DFT results

| formula | space group | case | theory | remark | result |
|---|---|---|---|---|---|
| (10-10) Ti2CN surface | P-3m1, no. 164 | 10.4-Å-thick slab | r2SCAN | doubtful: it includes the strain energy of another functional's geometry | surface energy γ 2.6 J/m2 |
| (100) Be3Ni surface | I4/mmm, no. 139 | 7.8-Å-thick slab | PET-OMat-S (machine-learned potential) | - | surface energy γ 2.3 J/m2 |
| CdHgZn2P2Cl2 | Pmm2, no. 25 | - | PBEsol | - | a 4.080 Å; unit-cell edge length b 8.686 Å; c-axis length 5.474 Å; D_calc 4.935 g/cm³; average nearest-neighbor distance ⟨dNN⟩ 2.395 Å; average bond length from Cl to its 2 closest atoms 2.556 Å |
| Ag3In | - | (10-10) slab, approximately 8 Å thick, with Au on the outermost In sites | LDA | doubtful | electronic density of states near the Fermi level (within about 0.2 eV) 0.321 states/eV per atom |
| niobium(IV) selenide (NbSe2) | P63/mmc, no. 194 | nanosheet, 2-layer-thick film | LDA (VWN) | - | electronic density of states near the Fermi level (within about 0.2 eV) 0.864 states/eV per atom |
| V2AlC MAX phase | P63/mmc | neutral V vacancy, 32-atom cell, from the pure elements | MACE-MPA-0 (machine-learned potential) | - | formation energy E_f 3.8 eV |
| (11-20) wurtzite carborundum surface | - | H-terminated 6.2 Å slab | BLYP+D3 | - | electron affinity 1.4 eV |
| (111) Cu3Ni surface | Pm-3m, no. 221 | 4.1-Å-thick slab | PBEsol | - | vacuum work function 5.0 eV |